Within SCAN, Rh6CoNiAl8 (space group I4/mmm) (remark: doubtful: it includes the strain energy of another functional's geometry) is found to have an energy of mixing from Rh3CoAl4 and Rh3NiAl4 in the P4/mmm structure of 7.832 meV/atom.